compound & symmetry & case & functional & remark & result \\
\hline
CaPdCd & Pnma & r2SCAN structure, axes b < a < c & HSE06 + Boltzmann transport with a constant mean free path & not checked against measurements & transverse orbital magnetoresistance Δρ/ρ (averaged over three axes, with field times mean free path at 100 T nm) 3.5 %; transverse orbital magnetoresistance Δρ/ρ (averaged over three axes, with field times mean free path at 1000 T nm) 64 %; longitudinal orbital magnetoresistance Δρ/ρ (averaged over three axes, with field times mean free path at 100 T nm) 1.9 %; longitudinal orbital magnetoresistance Δρ/ρ (averaged over three axes, with field times mean free path at 1000 T nm) 28 % \\
the aqueous cleavage of the Sn-O bond of Sn(OH)3-OSn(OH)3 (a cluster model of SnO2) by HCl & - & 3 further explicit waters, etchant at 1 mol/L, its parts already together, a path on which the metal first binds the new group & ωB97M-V/SMD//B3LYP-D4 & this method missed its lab check; includes the metal's uptake of water; the metal may hold too few waters; forms with a further bridge, which can be much lower, were left out & Gibbs energy of the reactant complex relative to the separated reactants (25 °C) -97.3 kJ/mol; Gibbs energy of the first transition state relative to the separated reactants (Sn-Cl forms and H transfer, 25 °C) -74.8 kJ/mol; Gibbs energy of the intermediate relative to the separated reactants (with the bond whole and a new group other than water on the metal, 25 °C) -135.9 kJ/mol; Gibbs energy of the second transition state relative to the separated reactants (Sn-O breaks, 25 °C) -89.4 kJ/mol; Gibbs energy of the product complex relative to the separated reactants (25 °C) -102.9 kJ/mol \\
single N atom on a pristine freestanding hexagonal SiO2 bilayer & - & - & r2SCAN+rVV10 & r2SCAN+rVV10 missed the one such barrier measured & energy relative to the free atom (at the transition state for passing through) 0.18 eV; energy relative to ½ N2 (at the transition state for passing through) 4.96 eV \\
amorphous In-Ga-Zn oxide (In:Ga:Zn = 1:3:2) & - & O atom (bonded to 2 In and 2 Zn; 3.94 Å from the defect) at interstitial H (charge -1; as a hydroxyl; nearest metals Zn at 2.4 Å, Zn at 2.5 Å, Ga at 2.5 Å, Zn at 2.8 Å and In at 3.1 Å) & DFT (r2SCAN) & such values missed their lab check; a learned potential made the glass; metals trap two of the electrons, and in HSE06 such forms are almost never as stable as charge +1; includes a lasting rearrangement of the glass; the sign means little, as η is near 1 & quadrupole coupling C_Q of ¹⁷O -2.49 MHz; field-gradient asymmetry η 0.90 \\
gaseous NbI4⁻ & - & anion of: niobium tetraiodide & ωB97M-V//ωB97X-D3(BJ) & - & ground-state spin multiplicity 3 \\
an isolated pair of neutral Ti and Cr atoms & - & lowest electronic state found, relative to the separate atoms & scalar-relativistic PBE0 & not checked against measurements & interaction energy (1.8 Å apart) -0.055 eV \\
bare ruthenium(0001) & - & HfCl4 adsorbed, 1.01 nm² cell & r2SCAN+rVV10 & - & change in the cell's dipole moment on adsorption (positive if its positive end points outward) -0.11 e Å; change in work function on adsorption 0.16 eV; zero-point correction to the adsorption energy 0.02 eV; harmonic entropy of adsorption (250 °C, 1 bar) -177 J/(mol K) \\
bare Ru(0001) versus amorphous HfO2 with 6.7 OH per nm² & - & initial uptake of trichloro(cyclopentadienyl)hafnium after the inhibitor (dimethylamino)trimethylsilane (100 Pa; a full layer wherever it stays), precursor at 10 Pa & transition-state theory on optB88-vdW//r2SCAN+rVV10 (no better than guessing on published processes) & r2SCAN+rVV10 missed its lab check on sticking probabilities; first steps on ideal surfaces, not a film's selectivity; one patch of a glass that a learned potential made; the limits are for a further step that takes 1 s or no time; this approach missed its lab check on selectivity; uptake on HfO2 is rough; uptake on Ru(0001) is rough & lower limit of log10 of the uptake rate on Ru(0001) over that on HfO2 (150 °C) -1.7; lower limit of log10 of the uptake rate on Ru(0001) over that on HfO2 (250 °C) -1.7; upper limit of log10 of the uptake rate on Ru(0001) over that on HfO2 (150 °C) 0.4; upper limit of log10 of the uptake rate on Ru(0001) over that on HfO2 (250 °C) 0.3 \\
Sc-doped polar orthorhombic HfO2 (Pca2₁) with Sc on 6.25% of cation sites and charge-compensating vacancies on 1.56% of O sites & - & stress-free, one quasi-random Hf30Sc2O63 cell & DFT (r2SCAN) & not checked against measurements & calculated band gap (counting any defect levels) 3.99 eV \\
Ni/1H-WS2 monolayer with one upper-face S monovacancy (one Ni atom, no substrate) & - & where it lands from above, in a periodic sheet of 80 atoms & r2SCAN+rVV10 & - & highest filled level relative to the vacuum (on the atom's side) -5.76 eV; lowest empty level relative to the vacuum (on the atom's side) -4.23 eV \\
dissociation step *cyclo[CH(SiH2)CHCHCHCH] → *C5H5 + *SiH2 on TiSi(210) (Si-terminated, axes b < c < a) & - & - & r2SCAN+rVV10//rev-vdW-DF2 & the same calculation in rev-vdW-DF2 missed its lab check; the saddle is mainly another motion than the bond's breaking & activation barrier from the adsorbed reactant 0.63 eV \\
a-SiO2 with an OH site density of 4.1 sites/nm² & - & reaction OH* + Si(OH)(OtBu)3 → C12H27O4Si* + H2O (Si(OH)(OtBu)3 = tris(tert-butoxy)(hydroxy)silane), 1.45 nm² cell, gas at 10 Pa & transition-state theory on r2SCAN+rVV10 & not checked against measurements; one patch of a glass that a learned potential made; the slab has a lower form; with estimated vibrations & Arrhenius activation energy of desorption of the gaseous product (250 °C) 0.71 eV; log10 of the prefactor of desorption of the gaseous product in s⁻¹ (250 °C) 12.1; log10 of the rate constant of desorption of the gaseous product in s⁻¹ (250 °C) 5.3 \\
Ta(NH2)Cl2* → Ta(HCl)(NH)Cl* on the N-terminated ε-TaN(10-11) surface & - & - & rev-vdW-DF2 & this method missed its lab check & activation barrier from the adsorbed reactant 2.49 eV \\
Gd-doped polar orthorhombic HfO2 (Pca2₁) with Gd on 12.5% of cation sites and charge-compensating vacancies on 3.12% of O sites & - & stress-free, one quasi-random Hf28Gd4O62 cell & DFT (r2SCAN) & not checked against measurements & Hill bulk modulus 203 GPa; Hill shear modulus 92 GPa \\
a-Al2O3 with an OH site density of 7.2 sites/nm² & - & reaction O-H* + Ru(EtCp)2 → O-Ru(EtCp)* + EtCpH (Ru(EtCp)2 = bis(ethylcyclopentadienyl)ruthenium) at a full inhibitor layer of ethanol (bound by EtOH + OH* → C2H5O* + H2O; 5.4 per nm²), 1.11 nm² cell & HSE06-D3(BJ)//r2SCAN+rVV10 & not checked against measurements; one patch of a glass that a learned potential made; the slab has a lower form & reaction energy (from the separated reactants to the separated products) 2.84 eV \\
gaseous MnCl(CO)4 & - & name: tetracarbonylchloromanganese & binary-encounter-Bethe (BEB) theory on Hartree-Fock orbitals with an ωB97M-V threshold & not checked against measurements; its ionization threshold is unsure; Hartree-Fock's electronic state may differ from DFT's & peak total electron-impact ionization cross section 15.8 Å²; electron energy at the peak of the ionization cross section 96 eV \\
aqueous [Zn(C4H4O6)(OH)(H2O)3]⁻ & - & distorted trigonal bipyramidal, singlet, ligand bound by 1 carboxyl O, protonated at alcohol O ×2; ligand, in any protonation state: L-tartrate & ωB97M-V/SMD//B3LYP-D4 with no outer waters & - & Wiberg bond order from Zn to the ligand's carboxyl O 0.14; Wiberg bond order from Zn to hydroxide 0.26; lowest Wiberg bond order from Zn to water 0.08; highest Wiberg bond order from Zn to water 0.12 \\
amorphous Ga2O3 & - & O atom (of a hydroxyl; neighbours Ga at 1.88 Å (which has 4 O), Ga at 1.99 Å (5 O); H at 0.983 Å; 0.98 Å from the defect) at interstitial H (charge +1; as a hydroxyl; nearest metals Ga at 2.4 Å, Ga at 2.5 Å, Ga at 2.7 Å, Ga at 3.1 Å and Ga at 3.3 Å) & r2SCAN with half a core hole & such values missed their lab check; a learned potential made the glass; includes a lasting rearrangement of the glass & shift of the onset of the O K-edge absorption (relative to the same atom without the defect) 1.61 eV; shift of the centroid of the O K-edge absorption (relative to the same atom without the defect) 1.14 eV \\
O-covered Ir(111) (0.25 ML, fcc sites, 2×2) & - & surface Ir atom (bonded to 9 Ir, and to I of the adsorbate; 1.2 Å below the adsorbate-free surface's top heavy atom) beside intact adsorbed HI, coverage 0.98 per nm² & RPBE ΔSCF on r2SCAN+rVV10 geometries & its lab check passed, but had no case like this; at best metastable, as a reacted form is lower & core-level Ir 4f7/2 binding energy (from the Fermi level, calibrated to one measured line) 60.39 eV; core-level Ir 4f7/2 binding-energy shift (relative to the substrate's own line) -0.42 eV \\
aqueous complexation equilibrium Cu(H2O)4⁺ + C2H8N2 = Cu(C2H8N2)(H2O)⁺ + 3 H2O & - & ligand, in any protonation state: ethylenediamine & PBE0-D3(BJ)/SMD//B3LYP-D4 with no outer waters & the same calculation in ωB97M-V/SMD missed its lab check; the method's mean absolute error on like measurements is 8.8 log units & log10 of the binding constant at 25 °C 13.0 \\
gaseous SiCl2(PH3) & - & name: dichloro(phosphine)silicon & binary-encounter-Bethe (BEB) theory on Hartree-Fock orbitals with an ωB97M-V threshold & not checked against measurements & total electron-impact ionization cross section at 70 eV 14.3 Å²; total electron-impact ionization cross section at 100 eV 13.4 Å²; total electron-impact ionization cross section at 200 eV 10.1 Å²; total electron-impact ionization cross section at 500 eV 5.66 Å²; total electron-impact ionization cross section at 1000 eV 3.36 Å² \\
the reaction cyclo[C(CH2CH3)(SiCl)CHCHCHCH]* → cyclo[C(CH2CH3)(Si)CHCHCHCH]* + Cl* on Ni/Si-terminated NiSi(111) & - & - & rev-vdW-DF2 & this method missed its lab check; the surface itself rearranges; the barrier may be too low, as DFT didn't follow the whole path & activation barrier from the adsorbed reactant 0.58 eV \\
amorphous In2O3 (a-In2O3) & - & In atom (neighbours O at 2.07, 2.07, 2.07, 2.16 and 2.19 Å; nearest metal In at 3.15 Å), defect-free, quenched sample 2 & r2SCAN ΔSCF & not checked against measurements; a learned potential made the glass & core-level In 3d binding-energy shift (relative to its element's mean in the defect-free film) -0.31 eV \\
the reaction Al(C2H5)3Br* + ScBr2* → Al(C2H5)2Br* + Sc(C2H5)Br2* on Al/Sc-terminated Al3Sc(111) & - & - & optB88-vdW//rev-vdW-DF2 & the same calculation in rev-vdW-DF2 missed its lab check; the saddle is only one stage's, and another may be higher; DFT didn't follow the whole path & activation barrier from the separately adsorbed reactants 0.31 eV \\
wurtzite AlN & P63mc & As on N's site, charge +1, spin 1/2, about C3v symmetry, nucleus: Al with 4 N at 1.90 to 1.91 Å, 3.13 Å from the atom with the most spin & hybrid DFT (HSE06) & the isotropic part lacks core polarization & principal ²⁷Al hyperfine value (smallest in size) 4.31 MHz; principal ²⁷Al hyperfine value (middle in size) 4.31 MHz; principal ²⁷Al hyperfine value (largest in size) 4.93 MHz \\
Lu7Te & Cmcm & r2SCAN structure, axes a < b < c & r2SCAN + SOC + Boltzmann transport with a constant relaxation time & the same calculation in r2SCAN missed its lab check on Hall coefficients for a constant mean free path; a lower, magnetic state may exist; so anisotropic that a polycrystal's value can lie far from the mean & ordinary weak-field Hall coefficient at 295 K (negative if electron-like) (field along a) -24.1 ×10⁻¹⁰ m³/C; ordinary weak-field Hall coefficient at 295 K (negative if electron-like) (field along b) 0.705 ×10⁻¹⁰ m³/C; ordinary weak-field Hall coefficient at 295 K (negative if electron-like) (field along c) -4.74 ×10⁻¹⁰ m³/C; ordinary weak-field Hall coefficient at 295 K (negative if electron-like) (averaged over directions) -9.38 ×10⁻¹⁰ m³/C \\
amorphous oxide with a metal composition of In:Ga:Zn = 1:3:6 & - & O atom (of a hydroxyl; neighbours Ga at 1.86 Å (which has 4 O), Zn at 1.91 Å (4 O); H at 1.005 Å; 1.0 Å from the defect) at interstitial H (charge +1; as a hydroxyl; nearest metals Zn at 2.4 Å, Ga at 2.5 Å, Zn at 2.6 Å, Zn at 2.8 Å and Zn at 2.9 Å), 1 eV broadening, energy scale calibrated to ZnO's measured peak & r2SCAN with a full core hole & such values missed their lab check; a learned potential made the glass & onset of the O K-edge absorption (where the cross-section reaches 0.25 Mb) 533.94 eV; centroid of the O K-edge absorption (over 528 to 548 eV) 539.88 eV; peak energy of the O K-edge absorption (1st of 3 peaks) 535.7 eV; peak energy of the O K-edge absorption (2nd of 3 peaks) 539.4 eV; peak energy of the O K-edge absorption (3rd of 3 peaks) 546.7 eV \\
gas-phase dissociative electron attachment e⁻ + Co(allyl)(CO) → Co(CO) + allyl⁻ & - & - & CCSD(T)//ωB97X-D3(BJ) & not checked against measurements & thermochemical threshold energy at 0 K 2.38 eV \\
ionizing collision of an electron with a free SiFClI molecule producing SiFCl + I⁺ + 2e & - & - & CCSD(T)//ωB97X-D3(BJ) & not checked against measurements & thermochemical threshold energy at 0 K 11.45 eV \\
gaseous ReCp(CO)3 & - & - & PBE0-D3(BJ) & - & shortest Re-C distance (centre to ligand) 1.908 Å; longest Re-C distance (centre to ligand) 2.308 Å; intrinsic atomic orbital charge on the central Re 0.57 e; Bader charge on the central Re 1.22 e \\
isolated neutral Y–Mo diatomic system & - & lowest electronic state found, spin-unrestricted & scalar-relativistic PBE0 & unlike r2SCAN's & net number of unpaired spins (0.35 Å apart) 3 \\
step Si3H8* + F* → SiH3SiH2SiH2* + HF* on the Ru/Si-terminated (110) facet of RuSi in the CsCl structure & - & - & harmonic transition-state theory on optB88-vdW//rev-vdW-DF2 & the same calculation in rev-vdW-DF2 missed its lab check on barriers; an adsorbate has partly split & log10 of the backward rate constant in s⁻¹ (300 °C, per site at unit coverages) 8.6 \\